| formula | symmetry | method | remark | magnetic moment [μB/atom] |
|---|---|---|---|---|
| Ba24NiMo7O48 | P1, no. 1 | r2SCAN | the magnetic order is undecided | 0.03 |
| Ti63Al | Fmm2, no. 42 | r2SCAN | - | 0.00 |